{"compound": "α-cristobalite SiO2(101) surface with 4.9 single silanols/nm²", "system": "etch step (*O)3Si(CF3) + HF(g) → (*O)2SiF(CF3) + *OH (HF breaking the Si-O back bond), 1.63 nm² cell", "method": "HSE06-D3(BJ)//r2SCAN+rVV10", "calculated electronic gap of the starting thin slab model, counting surface states [eV]": 7.87, "E_HOMO − E_vac of the slab before reaction [eV]": -9.34, "energy of the lowest unoccupied state of the initial slab, referenced to vacuum [eV]": -1.47, "calculated HOMO–LUMO gap of the thin slab at the transition state, including surface states [eV]": 7.81, "calculated thin-slab energy gap with the products still on the surface, taking surface states into account [eV]": 7.85}
{"compound": "Si(110) surface with each topmost Si atom bonded to one H atom", "system": "etch step H2O2(g) → H2O (near the surface, with no covalent bond to it) + O (on the site's own Si and its neighbour Si), with the surface's Si-Si parted (the first reaction of H2O2 near the Si-Si back bond of (*Si)(*SiH)2Si(OH)), 1.25 nm² cell", "method": "r2SCAN+rVV10", "remark": "its k-points omit Γ, so the gap may be too wide", "calculated electronic gap of the starting thin slab model, counting surface states [eV]": 2.07, "calculated HOMO–LUMO gap of the thin slab at the transition state, including surface states [eV]": 1.04, "calculated thin-slab energy gap with the products still on the surface, taking surface states into account [eV]": 2.05}